Simulation summary

CsTlFe2Cl8 [C2/m] | r²SCAN+U+rVV10 | ΔE to next VB (same spin) 0.00 eV
Y2Ni3RuGe4 [P-4m2] | r2SCAN | bare intraband plasma frequency ħω_p 3.86 eV | smallest principal value of unscreened ħω_p 2.05 eV | lowest plasmon energy ħω_pl 16.87 eV | quasi-static Q_LSPR (−ε1/ε2) at 633 nm 0.07 | solar absorptance αs (opaque) 43 % | T_lum (film thickness 10 nm) 29 %
Pd₄Cu₂Zn₃ [P3̄m1] | r2SCAN | imaginary part of the interband dielectric function at 0.5 eV 56 | imaginary part of the interband dielectric function at 0.75 eV 27 | imaginary part of the interband dielectric function at 1 eV 25 | imaginary part of the interband dielectric function at 1.25 eV 29 | imaginary part of the interband dielectric function at 1.5 eV 24 | imaginary part of the interband dielectric function at 2 eV 14
Ba₆Mn₅O₁₆ [Cmce] | HSE06 | calculated band gap Eg 3.71 eV
CaLa₂VO₆ [R3̄] | r²SCAN+U | mass per unit volume 5.81 g cm⁻³
Ca₄InSnN₂ [Amm2] | r2SCAN | volume 21.7 Å3/atom
Mg₂Pd₃Si [R3̄m] | r2SCAN | NN Pd–Si separation 2.45 Å | NN Mg–Pd separation 2.80 Å
K₃PH₆ [Cmc2₁] | HSE06 | calculated band gap Eg 3.71 eV
BaNiCuAs2 [I-4m2] | r2SCAN | imaginary part of the interband dielectric function at 3 eV 5.8 | imaginary part of the interband dielectric function at 5 eV 7.3
TaMoCo [Ima2] | r2SCAN | optical reflectivity R at 450 nm 57 % | optical reflectivity R at 550 nm 61 % | optical reflectivity R at 633 nm 64 % | optical reflectivity R at 650 nm 63 %
SrMnPoO₆ [P312] | r2SCAN | volume 14.2 Å3/atom
Yb₂SI₂ [R3̄m] | r²SCAN+rVV10 | DOS-weighted average of E − E_VBM over occupied I 5p states -4.04 eV
NaSn₂F₅ [P4₂/nbc] | r2SCAN | Vzz(Sn) -24.9 ×10²¹ V/m² | Sn-site field-gradient asymmetry parameter 0.31
LaNi₄Al [Cmmm] | r2SCAN | intraband plasma frequency 3.25 eV | Fermi velocity vF (rms) 4.04 ×10⁵ m/s | figure of merit ρ0λ 20.3 ×10⁻¹⁶ Ω m² | ωp,min 2.87 eV | largest principal plasma frequency 3.67 eV | resistivity–mean free path product along the best axis 17.0 ×10⁻¹⁶ Ω m²
AgBi₂ScS₅ [Cmc2₁] | r²SCAN+SOC | r2SCAN+SOC band gap 0.76 eV
Rb₂LuCuCl₆ [Fm3̄m] | r²SCAN+rVV10 shifted to the HSE06 gap | long-wavelength refractive index 1.76 | electronic part of the relative permittivity (εel) 3.10 | refractive index at 589 nm 1.79 | Abbe value 39 | photon energy hν at the 1 per micron onset of direct absorption 4.86 eV | calculated absorption edge offset above Eg 0.38 eV